Simulation summary

1. thermal ALD of Ir on Ir(111) using IrCl3 followed by AlH3(N(CH3)3), doses: 10 Pa for 2 s then 100 Pa for 10 s, with 5 s purges: a mean-field microkinetic model on rev-vdW-DF2 (worse than guessing on published processes) (remark: this model missed its lab check; some by-products' volatility is assumed; by-products leave only because the model's crowding weakens their binding; growth, with solid C favoured; the co-reactant alone keeps depositing its own metal; the outcome rests on a by-product's vapour pressure, which is very unsure; growth may be false, as a reactant would probably just condense; the cycles swing, perhaps falsely, and their mean is taken) net areal density of Ir atoms added per cycle at 200 °C 4.3 atoms/nm²